Calculated properties

zinc-blende ZnS [F-43m], Ag on Zn's site next to Al on Zn's site, charge 0 by r2SCAN meta-GGA (remark: such values missed their lab check, which had only other elements) → average change in zinc 2p binding energy from its perfect-crystal value for 2 atoms 5.0 Å from the defect center (initial-state approximation) 0.18 eV, average change in zinc 2p binding energy from its perfect-crystal value for 2 atoms 5.1 Å from the defect center (initial-state approximation) -0.20 eV, Zn 2p binding energy shift relative to defect-free bulk in the initial-state approximation (single atom 5.7 Å from the defect centre) -0.22 eV